Computed values

WC gives PtCo$_{2}$Ni$_{9}$ (P4/mmm, #123) (at 4 GPa) a net magnetic moment μ of 0.8 μB per atom.

AM05 gives HfNbGaC (P-6m2, #187) a formation energy from the elements of -0.7 eV/atom.

GGA-PBEsol gives TiMo$_{2}$Ni (R-3m, #166) (remark: without LO-TO splitting) an ω$_{max}$(Γ) of 269 1/cm.

LAK predicts that Sr3MgFe2O9 (P-3m1) has a conduction-band effective mass of 0.62 m_0.

PBEsol+D3(BJ) predicts that SrClI (C2/m) has a bulk modulus B of 26 GPa.

MACE-MPA-0 (machine-learned potential) gives Au$_{7}$Pd$_{2}$In$_{2}$ (Immm, #71) a softest optical mode frequency at q = 0 (negative if unstable) of 43.33 1/cm.

PBEsol+DMFT predicts that Lu5TiZn6 (Immm) has a calculated band-gap energy of 0.0 eV.

SevenNet-l3i5 (machine-learned potential) gives LiNi2Al (P4/mmm) a Hill-averaged shear modulus G$_{H}$ of 57.01 GPa, a VRH Young's modulus of 152.4 GPa, a second-order elastic constant C$_{11}$ of 192.4 GPa, a second-order elastic constant C$_{12}$ of 141.5 GPa, a second-order elastic constant C$_{13}$ of 128.1 GPa and a second-order elastic constant C$_{33}$ of 217.2 GPa.

r²SCAN gives Zr$_{3}$ReAl$_{3}$Si$_{2}$ (P-62m, #189) a volume per atom of 17 Å³ per atom.

PET-OMat-S (machine-learned potential) predicts that Eu3TiPt4 (P4/mmm) has a volume per atom of 21 Å³ per atom.

rVV10 gives C$_{14}$H$_{18}$Ag$_{2}$Cl$_{4}$P$_{2}$ (C2/m, #12) a volume per atom of 12 Å³ per atom.

PET-OMat-S (machine-learned potential) predicts that NdAuIn$_{3}$ (I4mm, #107) has a softest optical mode frequency at q = 0 (negative if unstable) of 19.12 1/cm.